First-principles data

Formula; Symmetry; Case; Functional; E_f [eV per atom]
AuFeCs2Cl6; I4/mmm, #139; -; r²SCAN+rVV10; -1.50
SnCuNaTe2; P4/nmm, #129; -; r²SCAN+rVV10; -0.43
Rh4Ni7H4; I4/mmm, #139; -; r²SCAN; 0.03
Be2YC2; P-3m1, #164; -; r²SCAN; -0.16
RbVO3 (rubidium metavanadate); P2_1/m, #11; no spin; r²SCAN+U; -2.38
IrRuBr6; P-31m, #162; -; r²SCAN+rVV10; -0.36
BaNa2Si2O6; P2_1, #4; -; r²SCAN; -2.86
Rb3LuCl6; R-3; -; PBE; -2.16